Calculated properties

P6/mmm ZrB2(10-11) on P-4m2 InGaP2(112) [zincblende (110)]
functional: r2SCAN+rVV10 with HSE06 band edges
remark: this method failed a lab check: a barrier's change between two metals on one substrate
n-type SBH: 0.734 eV
p-type SBH: 1.05 eV

TeO2(101) (P4_12_12)/SnO2(101) (P4_2/mnm), coincidence cell 2
functional: r2SCAN+rVV10
interfacial work of separation: 0.993 J m-2
minimum interfacial distance: 2.01 Å
interface dipole Δ: -1.02 eV

monolayer GaSe in contact with Au(111)
functional: r2SCAN+rVV10
work of adhesion W_adh for rigid separation: 0.478 J m-2
vertical separation d_z at the interface: 3.04 Å
contact work function: 5.32 eV
shift of the vacuum level caused by the 2D overlayer: -0.915 eV

InP–InAlAs (In fraction 0.6875) heterointerface, strained to InP (110)
functional: HSE06 + SOC
conduction band offset E_c(In0.6875Al0.3125As) − E_c(InP): 0.00857 eV
valence band offset E_v(InP) − E_v(In0.6875Al0.3125As): -0.369 eV
calculated energy gap of InP: 1.38 eV
calculated energy gap of In0.6875Al0.3125As: 1.02 eV

V(100) (Im-3m)/Y2C3(100) (I-43d), coincidence cell 2
functional: r2SCAN+rVV10
interfacial work of separation: 3.17 J m-2
minimum interfacial distance: 1.93 Å
Φ(V) − Φ(Y2C3): 0.332 eV

Al3Pt gate electrode on a-ZrO2
functional: DFT-r2SCAN
remark: a learned potential made the glass; this method failed a lab check: effective work function on HfO₂
effective work function of the metal on the dielectric: 3.65 eV

Pm-3m HfIr3(100) on P63/mmc NiSb(10-10)
functional: r2SCAN+rVV10
interfacial work of separation: 2.87 J m-2
minimum interfacial distance: 2.46 Å
Φ(HfIr3) − Φ(NiSb): 0.192 eV

P6222 NbSi2(10-10) on P4/mmm K2PtCl4(111)
functional: r2SCAN+rVV10 with HSE06 band edges
remark: this method failed a lab check: a barrier's change between two metals on one substrate
n-type SBH: 0.980 eV
p-type SBH: 2.09 eV